Calculated properties

| Compound | Symmetry | Functional | Result |
|---|---|---|---|
| Pt4CuAl | #11 | r2SCAN meta-GGA | elastic shear modulus 75 GPa; Young's modulus E 202 GPa |
| Ag2ScAlHf2Se8 | #17 | HSE06 hybrid DFT | volume per atom 24.6 A^3/atom |